Compound, Symmetry, Theory, Result
Rb3AgPb2F9, "P-3m1, #164", DFT (r2SCAN), EFG tensor eigenvalue Vzz for Ag 0.24 ×10²¹ V/m²; EFG asymmetry parameter η at the Ag site 0.00; EFG tensor eigenvalue Vzz for Pb -1.22 ×10²¹ V/m²; EFG asymmetry parameter η at the Pb site 0.00
RhPtGa4, "P4/mmm, #123", DFT (r2SCAN), EFG tensor eigenvalue Vzz for Rh -0.50 ×10²¹ V/m²; EFG asymmetry parameter η at the Rh site 0.00; EFG tensor eigenvalue Vzz for Ga -1.41 ×10²¹ V/m²; EFG asymmetry parameter η at the Ga site 0.85; absolute value of the nuclear quadrupole coupling constant of gallium 5.82 MHz; highest pure quadrupole resonance frequency of gallium 3.24 MHz
ScCu4Si2, "R-3m, #166", DFT (r2SCAN), EFG tensor eigenvalue Vzz for Sc -1.81 ×10²¹ V/m²; EFG asymmetry parameter η at the Sc site 0.00; absolute value of the nuclear quadrupole coupling constant of scandium 9.61 MHz; highest pure quadrupole resonance frequency of scandium 2.06 MHz; EFG tensor eigenvalue Vzz for Si -0.02 ×10²¹ V/m²
UTeSe, "Pnma, #62", r2SCAN+rVV10, EFG tensor eigenvalue Vzz for Te -7.66 ×10²¹ V/m²; EFG asymmetry parameter η at the Te site 0.46; EFG tensor eigenvalue Vzz for Se -2.17 ×10²¹ V/m²; EFG asymmetry parameter η at the Se site 0.93
LiBiMnF6, "P-31c, #163", r2SCAN+U, EFG tensor eigenvalue Vzz for Li -0.036 ×10²¹ V/m²; EFG asymmetry parameter η at the Li site 0.00; absolute value of the nuclear quadrupole coupling constant of lithium 0.035 MHz; highest pure quadrupole resonance frequency of lithium 0.017 MHz; EFG tensor eigenvalue Vzz for Bi -4.35 ×10²¹ V/m²; EFG asymmetry parameter η at the Bi site 0.00
Ba3SiS5, Pnma, r2SCAN+rVV10, EFG tensor eigenvalue Vzz for Si -0.50 ×10²¹ V/m²; EFG asymmetry parameter η at the Si site 0.94
Na2Mg3H8, "C2/m, #12", DFT (r2SCAN), EFG tensor eigenvalue Vzz for Na -0.39 ×10²¹ V/m²; EFG asymmetry parameter η at the Na site 0.02; absolute value of the nuclear quadrupole coupling constant of sodium 0.987 MHz; highest pure quadrupole resonance frequency of sodium 0.494 MHz
Cr2Ni9Ga, "P4/mmm, #123", DFT (r2SCAN), EFG tensor eigenvalue Vzz for Cr 0.48 ×10²¹ V/m²; EFG asymmetry parameter η at the Cr site 0.00; absolute value of the nuclear quadrupole coupling constant of chromium 1.75 MHz; highest pure quadrupole resonance frequency of chromium 0.875 MHz; EFG tensor eigenvalue Vzz for Ga 0.07 ×10²¹ V/m²; EFG asymmetry parameter η at the Ga site 0.00